We ran DFT-HSE06 on oxygen vacancy in amorphous In–Al–O (In:Al = 2:1) (E_F = E_CBM, μ = ½E(O₂)) (remark: a learned potential made the glass; not checked against measurements; some of its traps are shallow in r2SCAN, and may ionise in a larger cell) and found that its σ(E_f) over sites, q = 0 is 0.54 eV.

We ran HSE06 (relaxed in HSE06) on interstitial H in amorphous In-Al-Zn oxide (In:Al:Zn = 3:1:2) (Fermi level at the conduction band minimum, against ½H2) (remark: a learned potential made the glass; not checked against measurements) and found that its σ(E_f) over sites, q = +1 is 0.27 eV and its std. dev. of ΔE_f among defect sites (charge state -1, only hydride sites kept at -1) is 0.25 eV.